| crystal | space group | case | functional | result |
|---|---|---|---|---|
| MgGa₈ | #139 | - | r2SCAN | E_form 0.1 eV/atom |
| Ti₃InS₆ | #164 | As_{S} center (site 1 of 3), 1 in 18 | MS-PBEl | DOS within ~0.4 eV of E_F 0.317 states/eV per atom |